Computed values

r²SCAN+rVV10 predicts that polar orthorhombic (Pca21) HfO2 with Sr on 6.25% of the cation sites and compensating vacancies on 3.12% of the O sites ((001) film at -2% biaxial strain, one quasi-random Hf30Sr2O62 cell, uniform polarization reversal through the tetragonal structure) (remark: this method missed its lab check; the tetragonal structure is distorted; real films switch at far lower fields) has a homogeneous-switching coercive field from the path's steepest slope, forward of 18.3 MV/cm and an intrinsic coercive field from the maximum slope of the switching path, backward of 8.9 MV/cm.
BEEF-vdW on rescaled rev-vdW-DF2 geometries predicts that the Sn_Ni defect at a site 5.2 Å under the (100) surface of ferromagnetically ordered Ni (remark: the same calculation in rev-vdW-DF2 missed its lab check on pure metals) has a replacement energy of Ni by Sn, with α-Sn as the Sn source and ferromagnetic solid Ni as the Ni reservoir of -0.11 eV.
r2SCAN gives an O atom (bonded to 3 Ga and 1 Zn; 2.95 Å from the defect) at an O vacancy (charge 0; the missing O was bonded to 1 In, 2 Ga and 1 Zn; nearest metals Ga at 1.5 Å, Zn at 1.8 Å, In at 2.3 Å, Ga at 2.8 Å and Zn at 3.1 Å) in amorphous In-Ga-Zn oxide (In:Ga:Zn = 1:4:1) (remark: not checked against measurements; a learned potential made the glass; with the core hole its sign may differ) an initial-state contribution to the O 1s binding energy shift from the average over O atoms in the defect-free film of 0.28 eV and an initial-state contribution to the O 1s binding energy shift, referenced to the same atom with no defect present of 0.17 eV.
HSE06 gives C replacing O complexed with interstitial H in β-gallium sesquioxide (C2/m) (oxygen site having 3 gallium neighbours, mean distance 1.91 Å, excess of spin-up over spin-down worth 0 μB at charge +1 and 1 μB at charge 0, charge +1 relaxed to a metastable form) (remark: a lower electronic state was found; one charge is never the lowest (negative U); the host also self-traps holes; such energies were too low in their lab check) a vertical photoluminescence energy for hole capture at charge 0 of 0.18 eV.
ωB97M-V/SMD//B3LYP-D4 gives aqueous silicon–hydrogen bond oxidation in the SiH(SiH3)2–H cluster model of Si with H2O2 as the oxidizer (3 extra explicit H2O, [etchant] = 1 M, one-step oxidation, not the lowest path found) (remark: this method missed its lab check) a Gibbs free energy barrier at 25 °C (largest rise from the reactants or any preceding minimum) of 158.9 kJ/mol.
PBEsol on HSE06 geometries predicts that Co on In's site in bixbyite In2O3 (Ia-3) (charge -1, spin 3/2, on the In site with 6 O at a mean 2.19 Å, about C2 symmetry, nucleus: In with 6 O at 2.11 to 2.25 Å, 3.83 Å from the atom with the most spin, mean of 2 alike) has a quadrupolar coupling constant CQ of ¹¹⁵In of 124 MHz and a Voronoi atomic spin population ρ of 0.003 electrons.
PBEsol on HSE06 geometries gives Ge replacing Al complexed with interstitial H in wurtzite aluminium nitride (charge +1, spin 1/2, about Cs symmetry, nucleus: N with 4 Al at 1.88 to 1.90 Å, 2.29 Å from the atom with the most spin, mean of 2 alike) (remark: this charge is never the stable one) a ¹⁴N isotropic hyperfine coupling constant of 7.42 MHz, a ¹⁴N dipolar HFCC A_dip (A∥ = A_iso + 2A_dip) of 3.45 MHz, a CQ(¹⁴N) of 0.12 MHz and a Voronoi atomic spin population ρ of 0.065 electrons.
PBE0-D3(BJ)//ωB97X-D3(BJ) predicts that the gas-phase silylation Ni(CH2CHCH2)Cp + SiHCl3 → Ni(SiCl3)Cp + CH3CHCH2 (remark: not checked against measurements; part of the path wasn't followed, so the barrier may be higher) has a Δ‡H at 298 K (singlet PES, referenced to separated reactants) of 44.8 kJ/mol.
harmonic transition-state theory on r²SCAN+rVV10//rev-vdW-DF2 gives SiH3CH3* → SiH2CH3* + H* on Si-terminated IrSi(011) (b < a < c) with 7.6 Si nm⁻² preadsorbed (1.57 nm² of surface per periodic cell) (remark: the same calculation in rev-vdW-DF2 missed its lab check on clean surfaces' barriers) a log10 of the forward rate constant in s⁻¹ at 200 °C of 9.9, a log10 of the forward rate constant in s⁻¹ at 300 °C of 10.1, a log10 of the forward rate constant in s⁻¹ at 400 °C of 10.3, a common logarithm of the rate constant of the back reaction in s⁻¹ per site, at 300 °C and unit coverages of 1.0 and a log10 of the reaction probability per incident gas molecule at 300 °C of -1.5.
ωB97M-V//r²SCAN+rVV10 gives the etch step Cl2(g) → Cl (on 1 O and 1 Ti) + Cl (on 1 Ti), with the surface's Ti-O parted (Cl2 breaking its Cl-Cl bond) on unmodified anatase TiO2(001) (simulation cell with a 1.28 nm² cross-section parallel to the surface) (remark: not checked against measurements; a higher saddle may lie on the way; a lower path may exist; the saddle covers only a later part of the step; the surface is metastable, as it has a lower form) a reaction barrier with respect to the path's starting point of 0.13 eV and an apparent activation barrier relative to the separated reactants of -0.46 eV.
HSE06-D3(BJ)//r²SCAN+rVV10 predicts that the reaction Sn* + 4 F* + 2 Htfac(g) → Sn vacancy + SnF2(tfac)2(g) + 2 HF(g) (tfac = trifluoroacetylacetonate) at a top Sn atom (originally bonded to 5 O and 1 F) on fluorinated (110)-oriented rutile SnO2 with a surface fluorine concentration of 9.3 atoms nm⁻² (simulation cell with a 1.29 nm² cross-section parallel to the surface) (remark: r2SCAN+rVV10 missed its lab check on which materials etch; sensitive to the slab's thickness) has an overall reaction energy per removed atom of 4.95 eV.
PBEsol predicts that the band of the antisymmetric N-H stretch of hydrogen-bonded NH2 bonded to Si (2 modes per cell) at the reacting site before the step N-H* + SiMe3(NMe2) → N-SiMe3* + HNMe2 on β-Si3N4(10-10) covered with NH2 (4.5 nm⁻²) and NH (4.5 nm⁻²) (cell covering 1.3 square nanometres) has a mean bond length ⟨r⟩ of the stretching bonds of 1.027 Å.
HSE06 on r²SCAN+rVV10 geometries predicts that H-MoSTe (Te-Mo-S upward) on MoSe2, AbA BcB stacked heterobilayer (registry given bottom first, anions in caps, strained to a shared lattice constant a) (remark: not checked against measurements) has a VBM at Γ relative to the vacuum level above of -6.375 eV, a contribution of layer 1 from the bottom to the valence band maximum of 1 %, a contribution of layer 2 from the bottom to the valence band maximum of 99 %, a CB edge position (K point) vs. top vacuum level of -5.447 eV, a fraction of the CBM probability density in layer 1 from the bottom of 100 % and a fraction of the CBM probability density in layer 2 from the bottom of 0.00 %.
r²SCAN+rVV10 gives the removal of one surface atom as Rh(g) on initially bare Rh(111), after adsorbing 4.0 I per nm² (0.75 nm² cell) (remark: not checked against measurements; an upper bound; r2SCAN+rVV10's magnetism here may be an artefact) a lowest-energy removal cost among the sites examined, any ligands taken off the surface of 6.96 eV.
rev-vdW-DF2 predicts that Mo((CH3)3CN)2(N(CH3)2)2* → Mo((CH3)3CN)(N(CH3)2)2* + (CH3)3CN* on Mo(321) with 5.4 CH3/nm² preadsorbed (1.67 nm² of surface per periodic cell) (remark: this method missed its lab check on clean surfaces' barriers; the barrier may be far too high, as the path may not begin at the reactant's lowest pose; the layer rearranges into a higher form than its reference, and a lower one may exist; the search may have missed a lower arrangement of the layer; no saddle was found on the path; the clean surface's value is doubtful) has a peak energy shift ΔE_peak vs. the clean surface (proposed path, gas-referenced energies) of 3.35 eV.
r2SCAN gives a Zn atom (with a share of the trapped electrons; neighbours O at 1.99 and 2.04 Å; nearest metal Zn at 2.38 Å; 2.75 Å from the defect) at interstitial H (charge -1; as a hydroxyl; nearest metals Ga at 2.4 Å, Zn at 2.6 Å, Zn at 2.7 Å, Zn at 3.1 Å and Ga at 3.2 Å) in amorphous GaZnO_x (Ga/Zn = 2/1) (remark: a learned potential made the glass; metals trap two of the electrons) an increase in s-electron count within the atomic sphere relative to the same atom without the defect of 0.19.
TASK predicts that interstitial H near the interface of Al2SiO5 on GaN(0001) (2.3 Å into the amorphous Al2SiO5 from interface 2, the N face, (000-1), of GaN against Al2SiO5, bonded to 2 O at charge +1, bonded to 1 Al at charge -1) (remark: one site in one model; the same calculation in HSE06 missed its lab check) has an ε(+1/-1) − E_VBM, GaN of 2.19 eV.
r²SCAN+rVV10//rev-vdW-DF2 gives the reaction SiH4* → SiH3* + H* on Si-terminated NbSi2(10-12) precovered with 7.8 CH3O per nm² (1.53 nm² of surface per periodic cell) (remark: the same calculation in rev-vdW-DF2 missed its lab check on clean surfaces' barriers; the surface itself rearranges; the layer rearranges into a higher form than its reference, and a lower one may exist; no saddle was found on the path; it binds differently on the clean surface) a peak energy shift ΔE_peak vs. the clean surface (proposed path, gas-referenced energies) of 1.23 eV.
HSE06 + transition-state theory with a kT/h prefactor gives an unbroken Si-O bond near the interface of monoclinic HfO2(001) on top of amorphous SiO2 (0.6 Å into the amorphous SiO2 from interface 1, total charge 0, reaction: Si-O + HCl → Si-Cl + H-O) (remark: one path at one site in one model; the bonds that change differ from those named; an end point may not be fully relaxed; not checked against measurements) a log10 of the zero-point-energy-corrected forward reaction frequency in Hz (s⁻¹) at 125 °C of -13.7, a log10 of the zero-point-energy-corrected forward reaction frequency in Hz (s⁻¹) at 400 °C of -2.6, a zero-point-corrected log10 of the reverse reaction rate in s⁻¹ at 125 °C of 4.5 and a zero-point-corrected log10 of the reverse reaction rate in s⁻¹ at 400 °C of 8.2.
r²SCAN ΔSCF gives a Hf atom (bonded to 5 O at 2.10 to 2.23 Å, 1 F at 2.17 Å and 1 W at 3.74 Å; bonded to the added F; 2.6 Å into the orthorhombic Hf0.5Zr0.5O2 from the electrode's outer plane that the polarization points towards) at F on O's site (2.1 Å into the orthorhombic Hf0.5Zr0.5O2 from the electrode's outer plane that the polarization points towards) in a stack of orthorhombic-phase Hf0.5Zr0.5O2 layer contacted on both sides by tungsten (001) (remark: atoms' shifts narrowly missed their lab check; one small model of the interface; without the defect, a final state screened by an electron from the metal, up to 1 eV under the poorly screened one; a final state screened by an electron from the metal, up to 1 eV under the poorly screened one; the frozen core made Hf's shifts 21% too large in test molecules) a ΔEB(Hf 4f) relative to the same atom in the defect-free system of 0.12 eV.
HSE06 gives La replacing Hf complexed with a vacancy on the O sublattice in ordered Hf0.5Zr0.5O2 (Pc) (polar orthorhombic phase, Hf and Zr in alternate (001) planes, charge -2, spin 1/2, on the O site with 2 Hf and 1 Zr at a mean 2.11 Å, about C1 symmetry, nucleus: O with 2 Hf at 2.06 to 2.16 Å and 1 Zr at 2.12 Å, 4.78 Å from the atom with the most spin) a l = 1 component of the spin population in the atom's PAW sphere of 0.006 electrons.
harmonic transition-state theory on optB88-vdW//rev-vdW-DF2 predicts that the reaction AlH(CH3)2* → AlH(CH3)* + CH3* on Al/Sc-terminated Al3Sc(111) precovered with 4.3 N(CH3)2 per nm² (1.16 nm² of surface per periodic cell) (remark: the same calculation in rev-vdW-DF2 missed its lab check on clean surfaces' barriers; the barrier may be far too high, as the path may not begin at the reactant's lowest pose; the surface itself rearranges) has a log10 of the forward rate constant in s⁻¹ at 200 °C of -3.5, a log10 of the forward rate constant in s⁻¹ at 300 °C of -0.7, a log10 of the forward rate constant in s⁻¹ at 400 °C of 1.3 and a log10(sr) at 300 °C, with sr the reactive sticking coefficient without blocking by the layer of -5.5.
r²SCAN+rVV10 gives the reaction Si-N + H2S → Si-SH + H-N of one molecule with one Si-N bond in vitreous Si2N2O (at one 1.87 Å Si–N bond chosen for both a low-energy transition state and a low-energy product, with the attacked Si bonded to 1 O and 3 N and the leaving N bonded to 3 Si at 89° and 153° to the bond) (remark: this method missed its lab check on reaction energies; a learned potential made the glass) a product-state energy with the free molecule plus empty glass as the zero of energy (negative = more stable) of -0.77 eV.
rev-vdW-DF2//r²SCAN+rVV10 gives the etch step (*O)3Si(OH) + HF(g) + NH3(g) → (*O)2SiF(OH) + *OH + NH3(g) (HF breaking the Si-O back bond, with NH3 as the proton's relay) on amorphous SiO2 with 1.4 × 10¹⁴ free OH groups/cm² (at the Si atom initially coordinated to four O atoms at 1.62, 1.63, 1.65 and 1.66 Å, breaking the 1.66 Å bond, 1.45 nm² supercell) (remark: not checked against measurements; one patch of a glass that a learned potential made; one site of one small amorphous model; the surface is metastable, as it has a lower form) a total binding energy of the two coadsorbed reactants relative to the free molecules and surface (negative if bound) of -1.45 eV and a relative energy of the adsorbed product state (separated reactants = 0) of -2.53 eV.
PBE0-D3(BJ)/SMD//B3LYP-D4 predicts that the breaking of the Si-O bond in a cluster model of SiO2, Si(OH)2F-OSiH3, on reaction with H3PO4 in the aqueous phase (2 additional explicit H₂O, etchant at 1 mol L⁻¹, associative reaction path) (remark: this method missed its lab check; in ωB97M-V/SMD it lies below a neighboring minimum, so is no barrier from that side) has a free energy at 25 °C of the third activated complex (cleavage of the Si-O bond) with the separated reactants taken as zero of 49.6 kJ/mol.
r2SCAN predicts that amorphous gallium zinc oxide (Ga:Zn = 1:5 in atomic ratio) with interstitial hydrogen (150-atom cell, configuration 7, Fermi energy at the conduction band edge, ½H2 reference) (remark: a learned potential made the glass; the activation energy is too high, to judge by measurements) has a combined formation (lowest) and long-range migration energy, E_f + Eb, in the +1 charge state of 0.12 eV.
PBE0-D3(BJ)/SMD//B3LYP-D4 predicts that the GaCl2(H2O)-AsH2 + Br2 reaction in water (Ga–As bond oxidation, cluster model of GaAs) (stepwise oxidative pathway, 1 M etchant, 3 added explicit waters) (remark: this method missed its lab check; includes the metal's uptake of water; the metal may hold too few waters) has a Gibbs energy of the intermediate relative to the separated reactants (with the bond whole and no new group other than water on the metal after the oxidant has split, 25 °C) of -154.1 kJ/mol.
r²SCAN+rVV10 gives the band of the rock of CH3 bonded to Si (the 3rd highest in wavenumber of 3 such; one mode per cell) at the reacting site after the step O-H* + SiMe3(NMe2) → O-SiMe3* + HNMe2 on amorphous InGaZnO4 surface model (OH coverage = 6.9 nm⁻²) (cell covering 1.2 square nanometres) (remark: such values missed their lab check in r2SCAN+rVV10; one small patch, and a learned potential made the glass; the product may have lower forms) a ν̃_harm of 657 cm-1 and a harmonic wavenumber with deuterium substituted for hydrogen of 494 cm-1.
ωB97X-V predicts that the transition state for the gas-phase ligand-exchange reaction WH(O)F3 + SiH4 → WH2(O)F2 + SiH3F (singlet PES) has a d(W–F) of the breaking bond of 2.09 Å, a Mayer bond order of the breaking W–F bond of 0.43, a d(Si–H) of the breaking bond of 1.65 Å, a Mayer bond order of the breaking Si–H bond of 0.50, an incipient W–H bond distance of 1.85 Å and a Mayer's bond order for the nascent tungsten-hydrogen bond of 0.43.
TASK gives an O vacancy near the interface of ZrO2/SiO2 on Si(001) (2.7 Å into the amorphous SiO2 from interface 3, the second interface of SiO2 with ZrO2, at a site bonded to 1 Si + 1 Zr) (remark: one site in one model; includes a wider rearrangement of the stack; the same calculation in HSE06 missed its lab check) an effective correlation energy U (negative for negative-U behavior), charge state +1 of 0.13 eV.
HISS gives substitutional Si on an Al site near the amorphous Al2O3/amorphous InGaZn4O7 interface (distance to interface 1 = 0.5 Å, in a-Al2O3, O coordination number 5) (remark: one site in one model; shallow levels aren't counted) an equilibrium charge state over the entire bandgap of amorphous InGaZn4O7 of 1 e.
r²SCAN + one-dimensional multiphonon theory with HSE06 coupling predicts that Y replacing Si in 4H-carborundum (k configuration on the Si sublattice, M(q = 0) = 1 μ_B, M(q = -1) = 0 μ_B) (remark: from an extrapolated curve; other routes probably dominate; such values missed their lab check badly, and real capture can be far faster) has a direct NMP hole capture cross section, 300 K, charge state -1 of 1.5e-14 cm².